We ran r2SCAN meta-GGA on CsKPtC2 [P2/c] (2 + 2 superlattice) and found that its average distance from Cs to its 9 nearest neighbors is 3.518 angstrom and its average distance from K to its 9 nearest neighbors is 3.303 angstrom.